SCAN+rVV10 run on InGa₄As₂N₂Sb [Cm] finished: electronic density of states near the Fermi level (within about 0.4 eV) = 0.092 states/eV per atom
DFT (PBEsol) run on W5Cu [Cmmm] finished: electronic density of states near the Fermi level (within about 0.4 eV) = 0.865 states/eV per atom, highest Γ-point phonon frequency of the simulation cell = 206.5 cm-1